Simulation summary

ordered Rb<sub>0.5</sub>Li<sub>0.5</sub>Br (#129) was studied in PBEsol+D3(BJ), where its theoretical direct band gap equals 4.055 eV.

Within HSE06, the (100) surface of B<sub>2</sub>NP (#31) (7.2 Å thin film) is found to have a theoretical direct band gap of 2.907 eV.

The (010) surface of Ga<sub>5</sub>PAs<sub>3</sub>Sb (#8) (4.0 Å thin film) was studied in HSE06, where its theoretical direct band gap equals 2.328 eV.

Within HISS+SOC, the (010) surface of AgBaSbSe<sub>3</sub> (#11) (6.3 Å thin film) is found to have a theoretical direct band gap of 1.338 eV.